S<sub>5</sub>TaW in C2/c, No. 15, P = 1.5 GPa / DFT (r2SCAN) / longest S bond length in the first coordination shell: 2.955 Å / relative volume change: -1.562 %
Cd4Zn2S3Te3 in Cm, -1% biaxial strain in the (001) plane / hybrid DFT (HSE06) / longest S bond length in the first coordination shell: 2.576 Å / strain perpendicular to the (001) plane: 0.778 %
Ge<sub>3</sub>Mg<sub>2</sub>S<sub>6</sub>Zn in P2/m, No. 10, P = 6 GPa / DFT (r2SCAN) / longest S bond length in the first coordination shell: 2.598 Å / relative volume change: -6.696 %
C18H12CuS12 in P-1, +1.5% biaxial strain in the (010) plane / r2SCAN+D3(BJ) / longest S bond length in the first coordination shell: 1.743 Å / strain perpendicular to the (010) plane: -0.877 %
Pb<sub>7</sub>STe<sub>6</sub> in C2/m, No. 12, (001) biaxial strain, ε = +1% / DFT (r2SCAN) / longest S bond length in the first coordination shell: 3.097 Å / strain perpendicular to the (001) plane: -0.717 %
Bi$_{2}$AlS$_{4}$I in C2/m, monoclinic, -2% biaxial strain in the (001) plane / DFT (r2SCAN) / longest S bond length in the first coordination shell: 2.682 Å / strain perpendicular to the (001) plane: 1.962 %
Pb5SO8 in P21/c, -1% biaxial strain in the (001) plane / DFT (PBEsol) / longest S bond length in the first coordination shell: 1.498 Å / strain perpendicular to the (001) plane: 0.865 %
orthorhombic copper cadmium germanium sulfide / hybrid DFT (HSE06) / longest S bond length in the first coordination shell: 2.561 Å